| formula | system | functional | remark | off-centre displacement of the metal atoms along the armchair axis at s = 0.16 Å [angstrom] | off-centre displacement of the metal atoms along the armchair axis at s = 0.3 Å [angstrom] | off-centre displacement of the metal atoms along the armchair axis at s = 0.44 Å [angstrom] | off-centre displacement of the metal atoms along the armchair axis at s = 0.59 Å [angstrom] | off-centre displacement of the metal atoms along the armchair axis at s = 0.75 Å [angstrom] |
|---|---|---|---|---|---|---|---|---|
| 2D Sn2STe (SnS prototype), top Sn+S, bottom Sn+Te | uniform P reversal with clamped lattice, s the all-atom path length | r2SCAN+rVV10 | not checked against measurements | 0.41 | 0.33 | 0.24 | 0.13 | 0.00 |